| formula | symmetry | method | incompressibility [GPa] |
|---|---|---|---|
| CoPdSb2 | P-3m1 | DFT (r2SCAN) | 117 |
| YC2 | C2/m | DFT (r2SCAN) | 120 |
| RhYZn4 | F-43m | DFT (r2SCAN) | 120 |
| C12H11N3OS | P-1 | r2SCAN+rVV10 | 14 |